Computed values

Crystal & Space group & System & Functional & Defect formation energy (DFE) with E$_{F}$ at the center of the band gap, under defect-favoring growth conditions [eV] \\
\hline
tetragonal Be5 Sb2 Te4 & No. 141 & interstitial H & the study of a defect (r²SCAN+rVV10, against HSE06's band edges) & 1.57 \\
ScGa3O6 & Cm & interstitial H & the study of a defect (r²SCAN, against HSE06's band edges) & 0.17 \\